SiCl4 adsorbed on Si(111)-(1×1)-Cl with monolayer Cl termination of the top Si atoms, coverage 0.87 per nm², intact
functional: r2SCAN+rVV10
closest-contact distance between adsorbate Cl and surface Cl atoms not bonded to each other: 3.67 Å
largest Si-Cl bond length change upon adsorption: 0.001 Å